Calculated properties

Crystal	Space group	Functional	Formation energy [eV/atom]
AuGaHfO3	P21/c, No. 14	r²SCAN	-2.43